Simulation summary

We ran r2SCAN on HSE06 geometries on a N vacancy paired with a Ga substitutional on Al in wurtzite aluminum nitride (#186) (charge -2, spin 1/2, about Cs symmetry, nucleus: N with 4 Al at 1.88 to 2.01 Å, 2.01 Å from the atom with the most spin, mean of 2 alike) (remark: in a test radical the isotropic part was over 25% off the all-electron value) and found that its isotropic ¹⁴N hyperfine coupling a is 17.9 MHz and its axial ¹⁴N hyperfine coupling b (A∥ = a + 2b) is 1.42 MHz.